First-principles data

formula & space group & case & method & remark & result & measured \\
\hline
HfS6Se4Sn4 & P3m1 & - & DFT (LDA) & doubtful: it includes the strain energy of another functional's geometry & formation energy -0.66 eV/atom & - \\
BiFeO6PbSr & F-43m & cell parameters taken from SrPbFeNbO6 & DFT (PBEsol) & doubtful; without LO-TO splitting & highest zone-center phonon frequency 636 cm-1 & - \\
RhCu2Ga & P4/mmm & +3% uniaxial strain along [110], other dimensions held & DFT (r2SCAN) & - & density of states within about 0.2 eV of the Fermi level 0.228 states/eV per atom; mean Fermi velocity 6.703 10⁵ m/s; energy relative to the unstrained cell 10.59 meV/atom; uniaxial stress, positive in tension 8.407 GPa & - \\
SnGeSTe & Pm & +0.5% biaxial strain in the (100) plane & DFT (PBEsol) & without LO-TO splitting & highest zone-center phonon frequency 215 cm-1 & - \\
Pd2Ag3 & R-3m & - & DFT (r2SCAN) & without LO-TO splitting & highest zone-center phonon frequency 192 cm-1 & - \\
AuCuPt4Sn2 & Amm2 & - & SevenNet-l3i5 (machine-learned potential) & without LO-TO splitting & highest zone-center phonon frequency 179 cm-1 & - \\
CaI6RbSb & P312 & (0001)-plane biaxial strain: -0.75% & DD-r²SCANH & - & theoretical smallest direct gap 4.178 eV & - \\
Mo3N4V & P-3m1 & - & hybrid DFT (HSE06) & - & elastic constant C33 843.7 GPa; elastic constant C44 269.3 GPa; Poisson's ratio (Hill average) 0.227; longitudinal speed of sound in a polycrystal 9.179 km/s; transverse speed of sound in a polycrystal 5.455 km/s; elastic Debye temperature 850.5 K & - \\
cotunnite HfO2 & Pnma & (001)-plane biaxial strain: +1.2% & r²SCAN+SOC & - & energy relative to the unstrained cell 3.856 meV/atom; mean in-plane stress, positive in tension 5.080 GPa & - \\
OPo2Rb6 & P-3m1 & - & MS-B86bl & - & volume 42.7 Å³/atom & - \\
Na2SnF6 & P-31m & - & DFT (r2SCAN) & - & mean electronic relative permittivity 1.957; long-wavelength refractive index (mean over directions) 1.399; birefringence (extraordinary less ordinary index) 0.002 & - \\
Fe3Ga & Immm & -1% [010] uniaxial strain & PBEsol+SOC & - & density of states within about 0.2 eV of the Fermi level 0.702 states/eV per atom; largest spin moment on one atom 2.346 μB; largest orbital moment on one atom, in size 0.073 μB & unstrained Fe3Ga (Fm-3m): ordered moment = 2.18 μB (for Fe, 298 K, site D) \\
S2SeZn3 & R3m & +4.5% biaxial (0001) strain at constant perpendicular cell length & SevenNet-l3i5+D3(BJ) (machine-learned potential) & - & energy relative to the unstrained cell 39.20 meV/atom; mean in-plane stress, positive in tension 6.118 GPa & - \\
AsIn2O8Ta & Cmmm & - & r²SCAN+D3(BJ) & - & volume 11.6 Å³/atom & - \\
Ba2Sb & I4/mmm & - & DFT (LDA) & doubtful & density of states within about 0.4 eV of the Fermi level 0.664 states/eV per atom & - \\
HfN2Sc2 & Immm & - & DFT (PBEsol) & without LO-TO splitting & highest zone-center phonon frequency 546 cm-1 & - \\